Simulation summary

RuZrSb (#157) | PET-OMat-S (machine-learned potential) | energy of formation: -0.54 eV per atom
TaFeMg2N4 (#10) | DFT-PBEsol (remark: not the ground state) | energy of formation: -0.88 eV per atom
POFCl2 (#14) | r2SCAN+D3(BJ) | energy of formation: -1.72 eV per atom
NpB2Si (#166) | DFT (r2SCAN) (remark: doubtful: it includes the strain energy of another functional's geometry) | energy of formation: 0.09 eV per atom